Calculated properties

Crystal, Symmetry, System, Theory, Remark, Result
trigonal Cr4Nb2W3, P-3m1, -, DFT (PBEsol), doubtful, "near-Fermi-level density of states (DOS, window half-width ≈ 0.2 eV) 0.461 states/eV per atom"
hexagonal GaPtZr, P6_3/mmc, -, r2SCAN+SOC, -, "near-Fermi-level density of states (DOS, window half-width ≈ 0.2 eV) 0.530 states/eV per atom"
hexagonal BaSbSi, P-6m2, constrained to the BaGeSi lattice, SCAN, -, "near-Fermi-level density of states (DOS, window half-width ≈ 0.2 eV) 0.440 states/eV per atom"
orthorhombic CuRu, Amm2, -, optB86b-vdW, -, "near-Fermi-level density of states (DOS, window half-width ≈ 0.2 eV) 0.967 states/eV per atom"
Zn3Mg, P63/mmc, -, rMS-RPBEl, -, "near-Fermi-level density of states (DOS, window half-width ≈ 0.2 eV) 0.233 states/eV per atom"
orthorhombic BiInNa2, Cmcm, -, DFT (PBEsol), doubtful, "near-Fermi-level density of states (DOS, window half-width ≈ 0.2 eV) 0.466 states/eV per atom"
trigonal Ga3PSb2, P3m1, -, WC, -, "near-Fermi-level density of states (DOS, window half-width ≈ 0.2 eV) 0.047 states/eV per atom"
CsBiN, C2/m, -1% biaxial strain in the (010) plane, DFT (r2SCAN), -, "near-Fermi-level density of states (DOS, window half-width ≈ 0.2 eV) 0.532 states/eV per atom; E_strain 0.395 meV per atom; direction-averaged in-plane stress σip (positive for tension) -0.189 GPa"